## bare monoclinic-phase ZrO₂ (1̄11) substrate, surface Zr atom (bonded to 6 O, and to O of the adsorbate; 1.3 Å below the adsorbate-free surface's top heavy atom) beside intact adsorbed H2O, θ = 0.75 nm⁻²
HSE06 ΔSCF on r²SCAN+rVV10 geometries results
remark: its lab check passed, but had no case like this; at best metastable, as a reacted form is lower; less sure for a transition metal in a compound
ΔE_B(Zr 3d5/2) relative to the substrate line: 0.09 eV